Calculated properties

Within r2SCAN+rVV10, Ag$_{2}$MnGaSe$_{4}$ in I$\bar{4}$ is found to have a rms displacement at 298 K (Se, c) of 0.148 Å and a rms displacement at 298 K (Se, perpendicular to c) of 0.139 Å.
Within r²SCAN, Li3Gd(BO3)2 in P21/c is found to have a rms displacement at 298 K (B, a) of 0.074 Å, a rms displacement at 298 K (B, b) of 0.081 Å, a rms displacement at 298 K (B, c) of 0.076 Å, a rms displacement at 298 K (O, a) of 0.084 Å, a rms displacement at 298 K (O, b) of 0.098 Å and a rms displacement at 298 K (O, c) of 0.085 Å.
Bi$_{8}$Te$_{3}$ in R$\bar{3}$m was studied in r2SCAN+rVV10, where its rms displacement at 298 K (Bi, c) equals 0.133 Å, its rms displacement at 298 K (Bi, perpendicular to c) equals 0.117 Å, its rms displacement at 298 K (Te, c) equals 0.113 Å and its rms displacement at 298 K (Te, perpendicular to c) equals 0.105 Å.
MgCdSe2 in Pc was studied in r2SCAN+rVV10, where its rms displacement at 298 K (Se, a) equals 0.131 Å, its rms displacement at 298 K (Se, b) equals 0.139 Å and its rms displacement at 298 K (Se, c) equals 0.128 Å.
Within r2SCAN+U, Zn$_{2}$CrV$_{3}$O$_{8}$ in R$\bar{3}$ is found to have a rms displacement at 298 K (O, c) of 0.068 Å and a rms displacement at 298 K (O, perpendicular to c) of 0.070 Å.
4H(a)-TaSe$_{2}$ was studied in r2SCAN+rVV10, where its rms displacement at 298 K (Ta, c) equals 0.088 Å, its rms displacement at 298 K (Ta, perpendicular to c) equals 0.071 Å, its rms displacement at 298 K (Se, c) equals 0.083 Å and its rms displacement at 298 K (Se, perpendicular to c) equals 0.081 Å.
Ba$_{2}$P$_{7}$Cl in P2$_{1}$/m was studied in r2SCAN+rVV10, where its rms displacement at 298 K (Ba, a) equals 0.118 Å, its rms displacement at 298 K (Ba, b) equals 0.133 Å, its rms displacement at 298 K (Ba, c) equals 0.108 Å, its rms displacement at 298 K (P, a) equals 0.118 Å, its rms displacement at 298 K (P, b) equals 0.125 Å and its rms displacement at 298 K (P, c) equals 0.115 Å.
Mg6NiMnO8 in P4/mmm was studied in r2SCAN+U, where its rms displacement at 298 K (O, c) equals 0.065 Å and its rms displacement at 298 K (O, perpendicular to c) equals 0.066 Å.